Compound  Space group  System  Functional  Remark  Surface energy [J/m2]
hafnium titanate (HfTiO4)  Pc  (010) facet, 10.5 Å slab  LAK  doubtful: it includes the strain energy of another functional's geometry  0.9
Ni2CuSn(100) slab  Ama2  6.5 Å slab  PBE  -  1.1
Cd3ZnS2Se2(010) slab  Cm  10.3 Å slab  Stillinger-Weber (force field)  -  0.9
Pb2SnSe3(100) slab  Immm  10.7 Å slab  RPBE  doubtful: it includes the strain energy of another functional's geometry  0.4
SnSi3CGe3(010) slab  Cm  7.7 Å slab  PBE  doubtful: it includes the strain energy of another functional's geometry  1.0
GaAlN2(110) slab  P4/mmm  10.4 Å slab  PBE  doubtful: it includes the strain energy of another functional's geometry  0.9
antifluorite lithium oxide(110) slab  -  11.5 Å slab  SevenNet-l3i5 (machine-learned potential)  -  0.9
Ti2Ga  P63/mmc  (10-10) surface, 11.6 Å film  LDA (VWN)  doubtful: it includes the strain energy of another functional's geometry  2.5